First-principles data

| crystal | space group | case | theory | remark | substitution energy [eV] |
|---|---|---|---|---|---|
| La3NOS2 | C2/m | Se_S center (6-fold site), 1-in-8 replacement | SevenNet-l3i5 (machine-learned potential) | - | 0.18 |
| GaLa3O6 | Cmc21 | S_O center (site 1 of 4), 1-in-24 replacement | PBEsol | - | 2.80 |
| Nb3B2 | P4/mbm | Ga substituting for B, 1 in 12 | PBEsol | - | 1.80 |
| stannite CZGeSe | I-42m | W_Cu center, 1-in-8 replacement | HSE06 | doubtful: it includes the strain energy of another functional's geometry | 4.18 |